DFT (PBEsol) gives HfSeH2 in R3m (-1.5% biaxial strain in the (0001) plane) (remark: doubtful: the gap is so narrow that the bands may be crossed or inverted) a calculated band gap of 0.10 eV.
HSE06 hybrid DFT gives Fr2NaTl3Cl6 in Amm2 a calculated band gap of 3.96 eV.
HSE06 hybrid DFT gives As2AuSb in No. 122 a calculated band gap of 0.00 eV.
DD-RSH-CAM gives N4SiSnZn2 in No. 82 a calculated band gap of 3.26 eV.
HSE06 hybrid DFT predicts that Zr2AuAl2 intermetallic in No. 127 has a calculated band gap of 0.00 eV.
HSE06 hybrid DFT predicts that Pb7S2SeTe4 in No. 160 has a calculated band gap of 0.92 eV.
SCAN gives ordered AlP0.6As0.4 in No. 44 a calculated band gap of 1.65 eV.
HISS gives ordered In0.25Al0.75P in No. 156 a calculated band gap of 2.46 eV.
r2SCAN meta-GGA gives RbLiGeF6 in P312 a calculated band gap of 7.28 eV.
evGW0@r2SCAN predicts that BeMg3Se4 in I-42m has a calculated band gap of 4.60 eV.
DD-r2SCANH predicts that kesterite Ag2ZnGeS4 in I-4 has a calculated band gap of 2.46 eV. In the lab, Ag2ZnGeS4 (tetragonal, I-42m) shows a band gap of 2.5 eV.
HSE06 hybrid DFT gives ordered ZnSe0.5Te0.5 in No. 115 (+1% uniaxial deformation along [001]) a calculated band gap of 1.93 eV. Measurements on unstrained ZnSe0.5Te0.5 (alloy, F-43m) find a band gap of 2.12 eV.
WC predicts that ordered TiGe0.5Si1.5 in No. 129 has a calculated band gap of 0.00 eV.
HISS+SOC predicts that Cu2PtIn intermetallic in No. 139 (lattice parameters set to Rh2PtIn values) has a calculated band gap of 0.00 eV.
DD-r2SCANH gives KAlSeTe in I212121 (+2.4% uniaxial strain along [010]) a calculated band gap of 4.04 eV.
HSE06 hybrid DFT predicts that In3Ga2N4As in R3m has a calculated band gap of 0.00 eV.